{"formula": "reaction Ir(EtCp)(cod)* + O* → Ir(cyclo[C(CH2CH2)CHCHCHCH])(cod)* + OH* on Ir(100)", "case": "cod: 1,5-cyclooctadiene", "xc": "rev-vdW-DF2", "remark": "a lower path, on which other bonds change too, may exist", "C-H separation at the saddle point for the dissociating bond [angstrom]": 1.37, "transition-state H–O distance for the bond being formed [angstrom]": 1.34, "modulus of the imaginary harmonic frequency of the transition structure on a rigid slab [cm-1]": 1513, "net atomic Bader charges summed over the adsorbate in the transition state [e]": -0.55, "zero-point energy correction to the forward activation energy [eV]": -0.18}